First-principles data

Ba2Au4Sn3Sb [C222] / r2SCAN meta-GGA / electronic DOS in a window of about ±0.4 eV centered on the Fermi energy 0.425 states/eV per atom
HfZrVSe6 [R3] / r²SCAN+D3(BJ) (remark: doubtful) / electronic DOS in a window of about ±0.4 eV centered on the Fermi energy 0.370 states/eV per atom
Zn4CdIn3Ga4 [I4mm] / r²SCAN+D3(BJ)-ATM / electronic DOS in a window of about ±0.4 eV centered on the Fermi energy 0.364 states/eV per atom
CaPd4Al6 [P-6m2], Pt_Pd center (9-fold site), substitution level 1/12 / WC / electronic DOS in a window of about ±0.4 eV centered on the Fermi energy 0.349 states/eV per atom
Ru2RhCoAl4 [R3m], Fe_Ru center (8-fold site), substitution level 1/8 / r2SCAN meta-GGA (remark: doubtful) / electronic DOS in a window of about ±0.4 eV centered on the Fermi energy 0.321 states/eV per atom / spin polarization near the Fermi level -7.52 % / total spin moment ms of the cell 1.737 Bohr magnetons / maximum local spin moment 2.443 Bohr magnetons
LaHf2Pd9 [P4/mmm], hafnium-site vanadium, substitution level 1/4 / r2SCAN meta-GGA (remark: doubtful) / electronic DOS in a window of about ±0.4 eV centered on the Fermi energy 0.271 states/eV per atom / spin polarization near the Fermi level 35.57 % / total spin moment ms of the cell 1.785 Bohr magnetons / maximum local spin moment 2.042 Bohr magnetons
ZrPdAg [P4/nmm], Nb_Zr center, substitution level 1/8 / r2SCAN meta-GGA / electronic DOS in a window of about ±0.4 eV centered on the Fermi energy 0.509 states/eV per atom
Hf3Zr2CN4 [C2/m] / r2SCAN meta-GGA / electronic DOS in a window of about ±0.4 eV centered on the Fermi energy 0.268 states/eV per atom
SrMg2Pt [R3m], In_Mg center (site 2 of 2), 25% In substitution / r2SCAN meta-GGA / electronic DOS in a window of about ±0.4 eV centered on the Fermi energy 0.519 states/eV per atom
Pd3Ge4 [R-3m], Co_Pd center (next to 7 Ge and 1 Pd), substitution level 1/12 / r²SCAN+rVV10 / electronic DOS in a window of about ±0.4 eV centered on the Fermi energy 0.363 states/eV per atom
AsP [P3m1], neutral V_As center, simulation box of 36 atoms / HSE06+D3(BJ) / electronic DOS in a window of about ±0.4 eV centered on the Fermi energy 0.179 states/eV per atom
BaAgAl2 [C2/m] / r²SCAN+SOC / electronic DOS in a window of about ±0.4 eV centered on the Fermi energy 0.648 states/eV per atom
YNi3AlB [P6/mmm], neutral Y vacancy (next to 6 Al, 12 Ni and 2 Y), 36-atom cell / optPBE-vdW / electronic DOS in a window of about ±0.4 eV centered on the Fermi energy 0.526 states/eV per atom
hafnium(IV) telluride (HfTe2) [P6_3mc], neutral Te_i center, simulation box of 24 atoms / HISS / electronic DOS in a window of about ±0.4 eV centered on the Fermi energy 0.294 states/eV per atom
Co8NiB2Si4 [I-42m], neutral V_B center, simulation box of 30 atoms / SOGGA / electronic DOS in a window of about ±0.4 eV centered on the Fermi energy 0.964 states/eV per atom
Ca2CuAgCoO2S2 [I-4m2] / BEEF-vdW / electronic DOS in a window of about ±0.4 eV centered on the Fermi energy 0.397 states/eV per atom / spin polarization near the Fermi level -77.05 %
BaCaZn [P4/nmm], Cu_Zn center, substitution level 1/8 / HSE06 hybrid DFT / electronic DOS in a window of about ±0.4 eV centered on the Fermi energy 0.818 states/eV per atom
Mg2In4Ga [P1], Zn_In center (site 8 of 8), substitution level 1/16 / DFT-LDA / electronic DOS in a window of about ±0.4 eV centered on the Fermi energy 0.407 states/eV per atom
Nb5Ge2Sb [I4/mcm] / r2SCAN meta-GGA / electronic DOS in a window of about ±0.4 eV centered on the Fermi energy 0.535 states/eV per atom
V2TiMoO8 [Cmm2], S_O center (site 3 of 4), substitution level 1/16 / MS-PBEl / electronic DOS in a window of about ±0.4 eV centered on the Fermi energy 0.285 states/eV per atom / spin polarization near the Fermi level 91.86 % / total spin moment ms of the cell 8 Bohr magnetons / maximum local spin moment 1.786 Bohr magnetons
Hf2Zr3Se7Te3 [P1], Sb_Se center (site 4 of 7), substitution level 1/14 / DFT-LDA / electronic DOS in a window of about ±0.4 eV centered on the Fermi energy 0.276 states/eV per atom
SrPtAl2Si [I4mm], neutral Sr_i center, simulation box of 25 atoms / DFT-LDA / electronic DOS in a window of about ±0.4 eV centered on the Fermi energy 0.340 states/eV per atom
HfIr3 [Pm-3m] / GGA-PBEsol / electronic DOS in a window of about ±0.4 eV centered on the Fermi energy 0.731 states/eV per atom / Hill-averaged shear modulus GH 168.6 GPa / Young's modulus (Voigt–Reuss–Hill average) 428.4 GPa / elastic stiffness constant C11 452.7 GPa / elastic stiffness constant C12 240.6 GPa / elastic stiffness constant C44 230.0 GPa
β-molybdenum digermanide [I4/mmm], Na_Ge center, substitution level 1/18 / rev-vdW-DF2 / electronic DOS in a window of about ±0.4 eV centered on the Fermi energy 0.389 states/eV per atom